{"compound": "Zr3TiN4", "space_group": "Pmmm", "system": "+1.6% biaxial strain in the (010) plane, other dimensions held", "method": "DFT-PBE", "average nearest-neighbour interatomic distance [Å]": 2.262, "shortest bond length from Zr to its first coordination sphere [Å]": 2.265, "maximum first-shell bond length around zirconium [Å]": 2.337}
{"compound": "InAlC", "space_group": "F-43m", "method": "DFT-PBEsol", "density [g/cc]": 5.282, "average nearest-neighbour interatomic distance [Å]": 2.504, "unit cell dimension a [Å]": 5.783, "average nearest-neighbor distance at the 4-coordinate In site [Å]": 2.504}
{"compound": "Ge3Si3N8", "space_group": "P31c", "system": "+1% biaxial strain in the (0001) plane", "method": "DFT-r2SCAN", "mh* (harmonic average over directions) [m0]": 1.349, "E_strain [meV/atom]": 2.880, "average of the two in-plane principal stresses (tension taken as positive) [GPa]": 4.373}
{"compound": "PbZn4Se5", "space_group": "I4/mmm", "system": "at 3 GPa", "method": "DFT (LDA)", "remark": "doubtful", "N(E) within ~0.2 eV of EF [states/eV per atom]": 0.186}
{"compound": "TaSF2", "space_group": "P4/mmm", "method": "DFT-PBEsol", "Debye temperature derived from elastic moduli [K]": 370.1}
{"compound": "Al2NP", "space_group": "P3m1", "system": "+1% equibiaxial strain in (0001)", "method": "RPBE+D3", "E_strain [meV/atom]": 1.907, "average of the two in-plane principal stresses (tension taken as positive) [GPa]": 2.183}
{"compound": "GeTiO3", "space_group": "R-3", "method": "WC", "remark": "doubtful: it relaxed to a cell whose proportions differ from the given one's by over 8%", "average volume per atom [Å³/atom]": 13.8}
{"compound": "CdHgZn3S5", "space_group": "R3m", "system": "-1.6% biaxial strain in the (0001) plane", "method": "PET-OMat-S (machine-learned potential)", "average volume per atom [Å³/atom]": 22.1}
{"compound": "CrMoRu6", "space_group": "Pmm2", "system": "at the lattice parameters of CrMoNi6", "method": "DFT-PBE", "average nearest-neighbour interatomic distance [Å]": 2.484, "average nearest-neighbor distance at the 12-coordinate Ru site [Å]": 2.536}
{"compound": "Gd2AuSn4", "space_group": "P-4m2", "system": "+2.4% strain applied along the [100] axis", "method": "revPBE", "magnetic moment [μB/atom]": 2.04}
{"compound": "MoReSe4", "system": "two-dimensional crystal, uniaxially strained by +0.75% along a shortest lattice vector", "method": "DFT-PBE", "N(E) within ~0.2 eV of EF [states/eV per atom]": 0.502, "E_strain [meV/atom]": 0.381, "uniaxial membrane stress (negative in compression) [N/m]": 0.608}
{"compound": "HfTiO4", "space_group": "P-421m", "system": "+1% uniaxial strain along [100], other dimensions held", "method": "B3LYP", "theoretical band gap [eV]": 4.00, "experiment": "HfTiO4 (orthorhombic, Pbcn): optical gap 3.42 eV (nanostructure, nanocrystalline sputtered film, allowed indirect transition, optical transmission)"}